Simulation summary

Formula; Space group; Case; Functional; MLIP-BTE average phonon linewidth normalized by frequency at 300 K [%]
NaLiBeF₄; R-3; temperature: 300; Boltzmann equation in PET-MAD, on a structure that the potential relaxed and DFT didn't; 8.5